binary-encounter-Bethe (BEB) theory on Hartree-Fock orbitals with an ωB97M-V threshold predicts that gaseous BH2Br (name: bromoborane) (remark: not checked against measurements) has a k$_{ion}$ (Maxwellian electrons, k$_{BT}$ = 2 eV) of 1.5e-16 m³/s, a k$_{ion}$ (Maxwellian electrons, k$_{BT}$ = 3 eV) of 1.4e-15 m³/s, a k$_{ion}$ (Maxwellian electrons, k$_{BT}$ = 5 eV) of 9.5e-15 m³/s and a k$_{ion}$ (Maxwellian electrons, k$_{BT}$ = 10 eV) of 4.9e-14 m³/s.
PBEsol on HSE06 geometries gives an O self-interstitial (O$_{i}$) in monoclinic HfO$_2$ (space group #14) (charge -1, spin 1/2, about C1 symmetry, nucleus: Hf with 8 O at 2.05 to 2.37 Å, 2.35 Å from the atom with the most spin) (remark: this charge is never the stable one; the isotropic part lacks core polarization) a ¹⁷⁷Hf Fermi contact hyperfine interaction of -7.90 MHz and a dipolar ¹⁷⁷Hf hyperfine coupling constant T (A∥ = a$_{iso}$ + 2T) of 0.20 MHz.